DFT results

1. non-crystalline Y2Si2O7, reaction Y-O + H2O → Y-OH + H-O of one molecule with one Y-O bond, at one 2.31 Å bond picked as typical, with the attacked Y bonded to 7 O, and the leaving O to 1 Si and 2 Y at angles of 87° and 127° to the bond, at the transition state: r2SCAN+rVV10 (remark: a learned potential made the glass; other bonds change too; the highest of 2 saddles; the H passes by way of another atom; the attacked bond doesn't fully break) Bader charge of the attacked Y 2.29 e, Bader charge of the leaving O -1.50 e, Bader charge of the molecule's O -1.40 e, Bader charge of the transferred H 0.65 e